DFT results

crystal; space group; case; theory; remark; formation energy from the elements [eV atom⁻¹]
CBr3F; No. 62; -; rVV10; -; -0.49
LaCuSb2O7Cl; No. 123; -; DFT-PBEsol; -; -1.60
Ir3Au5; P4/mmm; -; DFT-HSE06; doubtful: it includes the strain energy of another functional's geometry; 0.45
SbB2N3; No. 176; -; DFT (LDA); doubtful: it includes the strain energy of another functional's geometry; -0.38
InBiSb2S3Te3; Pm; -; DFT (LDA); doubtful: it includes the strain energy of another functional's geometry; -0.26
CuAgCdSiSe2Te2; No. 39; -; WC; doubtful: it includes the strain energy of another functional's geometry; -0.20
MgCd3S4; R3m; -; vdW-DF-cx; doubtful: it includes the strain energy of another functional's geometry; -0.91
FeIn3; P42/mnm; -; SCAN; doubtful: it includes the strain energy of another functional's geometry; 0.07
Li2NiBr5; Cm; -; DFT-PBEsol; -; -1.02
SrSn2Sb2; No. 166; -; LAK; -; -0.40
KRb2Ag3O6; No. 12; -; DFT-PBEsol; -; -0.73
Mg4Zn4S7Se; P3m1; -; MACE-MPA-0 (machine-learned potential); -; -1.07
wurtzite-derived Mg2PN3; -; -; DFT-HSE06; -; -1.08
NiRuF6; No. 149; -; DFT-PBEsol; -; -1.67
CoAg2CuSn4; P3m1; -; PET-OMat-S (machine-learned potential); -; 0.03
Ti10FeCo; No. 139; -; DFT-r2SCAN; -; -0.05
Ag4AuSnSb2; No. 115; -; DFT-HSE06; doubtful: it includes the strain energy of another functional's geometry; 0.05
YSiGe; No. 187; ordered P-6m2 structure with 100% unlike-atom pairs; r2SCAN+SOC; -; -0.50
CuAl3P2Se2; No. 115; -; DFT-r2SCAN; -; -0.75
HgZn3SeTe3; Amm2; -; DFT (LDA); doubtful: it includes the strain energy of another functional's geometry; -0.33
AgAl4; No. 166; -; RPA@r2SCAN; -; -0.01
AuCuSb2O2Se2; No. 115; -; revTPSS; doubtful: it includes the strain energy of another functional's geometry; -0.55
Mg2Ga2S2Se3; No. 164; -; SevenNet-l3i5+D3(BJ) (machine-learned potential); -; -1.01
In3GaAl2Sb6; No. 21; -; LAK; doubtful: it includes the strain energy of another functional's geometry; -0.27
TiPd2Cu4; No. 12; -; PET-MAD-S 1.6 (machine-learned potential); -; -0.27
Ca3Mn2CoRu3P6; F222; -; TM; doubtful: it includes the strain energy of another functional's geometry; -0.84
CoIr2PdGe4; No. 6; -; PET-OMat-S (machine-learned potential); -; -0.35
W2Hf3C5; R-3m; -; DFT-r2SCAN; -; -0.63
CsInTe; No. 63; -; MS0; -; -0.73
Zr4TiN5; C2/m; -; DFT-r2SCAN; -; -1.57
RuCo3NiAg3; No. 1; ordered P1 structure with 40% unlike-atom pairs; DFT-PBEsol; -; 0.33
K2ScTlCl6; R3; -; BLYP; doubtful: it includes the strain energy of another functional's geometry; -2.18